Q: What does HSE06+D3(BJ) give for TaHfSe4 [P-3m1, trigonal] (remark: doubtful: it includes the strain energy of another functional's geometry)?
A: The formation energy is -1.17 eV/atom.

Task: estimate the r2SCAN meta-GGA result for IrHf3 [Pm-3n, cubic].
Answer: formation energy -0.49 eV/atom

Q: What does r2SCAN meta-GGA give for Cu2STe [R3m]?
A: The formation energy is -0.15 eV/atom.

Q: What does r2SCAN+D3(BJ) give for C2N4O4Te3 [C2/c, monoclinic]?
A: The formation energy is 0.40 eV/atom.

Q: What does HSE06 hybrid DFT give for Sn2NiCoCa [I-4m2, tetragonal] (remark: doubtful: it includes the strain energy of another functional's geometry)?
A: The formation energy is -0.30 eV/atom.

Q: What does TPSS give for zincblende TaN?
A: The formation energy is -0.61 eV/atom.
When TaN (phase not stated) is measured, the formation enthalpy is -58.2 kcal/mol, or -1.26 eV/atom (298 K).

Task: estimate the r2SCAN-L result for CuZrMg2 [I4/mmm, tetragonal].
Answer: formation energy -0.09 eV/atom

Q: What does DFT (PBEsol) give for CrMoW2N4 [P-6, hexagonal]?
A: The formation energy is -0.48 eV/atom.

Task: estimate the SCAN result for L12 Pt3Ag [Pm-3m] (remark: doubtful: it includes the strain energy of another functional's geometry).
Answer: formation energy 0.01 eV/atom

Q: What does r2SCAN meta-GGA give for NiCo5O8 [F-43m, cubic]?
A: The formation energy is -1.14 eV/atom.

Q: What does r2SCAN meta-GGA give for PtTa8 [I4/mmm, tetragonal]?
A: The formation energy is -0.21 eV/atom.

Task: estimate the DFT (PBEsol) result for Co4Fe3 [R3, rhombohedral].
Answer: formation energy 0.05 eV/atom